First-principles data

Formula	Symmetry	System	Method	Remark	Result
hexagonal lanthanum oxide	P-3m1, No. 164	titanium substituting for lanthanum, total magnetic moment 1 μB for q = 0 and 0 μB for q = -1, metastable configuration at q = -1	HISS	a lower electronic state was found; such values missed their lab check	vertical photoionization energy (electron release from charge -1) 1.36 eV
monoclinic ZrO2	P21/c	Ir on Zr's site, net spin 4 μB at charge +3 and 3 μB at charge +2	HISS	the spin is unsure; the host also self-traps holes; such values missed their lab check	vertical photoionization energy (hole release from charge +3) 2.13 eV
HfZrO4 (HZO)	Pc, No. 7	sulfur substituting for oxygen, at an O site coordinated by 2 Hf and 2 Zr (mean distance 2.19 Å), magnetic moment 1 μB in charge state +5 and 0 μB in charge state +4, metastable configuration in charge state +4	DD-r²SCAN	it has rearranged away from the named sites; one charge is never the lowest (negative U); an unsure charge correction; a lower structure may be missing; the host also self-traps holes; such values missed their lab check	vertical photoionization energy (hole release from charge +5) 3.76 eV
wurtzite AlN	P63mc	Zn on Al's site next to interstitial H, net spin 0 μB at charge 0 and 1 μB at charge -1, in a metastable form at charge 0	HISS	one charge is never the lowest (negative U); such values missed their lab check	vertical photoionization energy (electron release from charge -1) 5.47 eV; vertical emission energy if radiative (hole capture at charge -1) 1.15 eV
zinc-blende GaAs	F-43m	S on As's site next to a vacancy of As, net spin 0 μB at charge 0 and 1 μB at charge -1	DD-r²SCAN	the same atoms are lower as another defect; it has rearranged away from the named sites; such values missed their lab check	vertical photoionization energy (electron release from charge -1) 1.06 eV; vertical emission energy if radiative (hole capture at charge -1) 0.29 eV
α-quartz silica	P3_221, No. 154	complex formed by germanium substituting for silicon and boron substituting for silicon, total magnetic moment 1 μB for q = -2 and 0 μB for q = -3, metastable configuration at q = -3	HSE	one charge is never the lowest (negative U); the pair isn't bound at some charges; an unsure charge correction; such energies were too low in their lab check	vertical photoionization energy (electron release from charge -3) 2.71 eV; vertical emission energy if radiative (hole capture at charge -3) 5.11 eV
monoclinic hafnium oxide	P2_1/c, No. 14	complex formed by the oxygen vacancy and nitrogen substituting for oxygen, O sites with 3 Hf ligands, mean bond length 2.08 Å, and 3 Hf ligands, mean bond length 2.08 Å, net spin moment 0 μB when the charge is +3 and 1 μB when it is +2, metastable geometry at charge +3	HISS	a lower electronic state was found; one charge is never the lowest (negative U); the host also self-traps holes; such values missed their lab check	vertical photoionization energy (hole release from charge +3) 5.71 eV
BN (boron nitride)	F-43m, No. 216	nitrogen-on-boron antisite, net magnetization 0 μB (q = 0), 1 μB (q = -1)	HISS	a lower electronic state was found; such values missed their lab check	vertical photoionization energy (electron release from charge -1) 3.65 eV; vertical emission energy if radiative (hole capture at charge -1) 3.01 eV